DFT results

Hf4ZnC2P in #187 by MS0 -> density of states within about 0.2 eV of the Fermi level 0.487 states/eV per atom
V2Mn3Al in #65, -0.8% uniaxial deformation along [100] by PBEsol (remark: doubtful) -> density of states within about 0.2 eV of the Fermi level 0.610 states/eV per atom, spin polarisation near the Fermi level -72.12 %, largest spin moment on one atom 1.012 μB, energy relative to the unstrained cell 0.726 meV/atom, uniaxial stress, positive in tension -2.531 GPa
ordered Au2Te0.5Se2.5 in #87, at the lattice parameters of Ag4TeSe5 by HSE06 -> density of states within about 0.2 eV of the Fermi level 0.310 states/eV per atom
Sc3Pt2Mg in #123 by PBEsol -> density of states within about 0.2 eV of the Fermi level 0.718 states/eV per atom, shear modulus (Hill average) 40.86 GPa, Young's modulus (Hill average) 106.5 GPa, elastic constant C11 148.2 GPa, elastic constant C12 97.44 GPa, elastic constant C13 64.06 GPa
Ba2PtGa in #160 by r²SCAN+rVV10 -> density of states within about 0.2 eV of the Fermi level 1.040 states/eV per atom
MnFe2Pt3 in P4/mmm by HSE03 (remark: not the ground state) -> density of states within about 0.2 eV of the Fermi level 0.351 states/eV per atom, spin polarisation near the Fermi level -41.27 %, largest spin moment on one atom 4.374 μB
NbWMo4 in Cmm2 by HSE06 -> density of states within about 0.2 eV of the Fermi level 0.412 states/eV per atom
Ti4GaSiC2 in #187 by vdW-DF-C09 -> density of states within about 0.2 eV of the Fermi level 0.358 states/eV per atom
SrMgIn2Al in I-4m2 by LDA -> density of states within about 0.2 eV of the Fermi level 0.282 states/eV per atom
LaTiBN in P4/nmm by optPBE-vdW -> density of states within about 0.2 eV of the Fermi level 0.795 states/eV per atom, spin polarisation near the Fermi level -8.35 %, largest spin moment on one atom 0.791 μB
ordered Sn0.5Ge0.5 in #156, 4.5 GPa by r2SCAN -> density of states within about 0.2 eV of the Fermi level 0.117 states/eV per atom
Zr3MoRu2Si3 in Amm2 by optB86b-vdW -> density of states within about 0.2 eV of the Fermi level 0.358 states/eV per atom
InB3Sb4 in #8 by PBEsol -> density of states within about 0.2 eV of the Fermi level 0.145 states/eV per atom
ordered Sr1.5Ca0.5Mg in #123 by HSE06 -> density of states within about 0.2 eV of the Fermi level 0.875 states/eV per atom
Ba2InAuAs2 in #187 by r²SCAN+SOC -> density of states within about 0.2 eV of the Fermi level 0.532 states/eV per atom
CrCo2In in Fm-3m, on the lattice of TiCo2In by PBEsol -> density of states within about 0.2 eV of the Fermi level 1.215 states/eV per atom, mean Fermi velocity 1.328 10⁵ m/s, spin polarisation near the Fermi level 75.94 %, largest spin moment on one atom 1.842 μB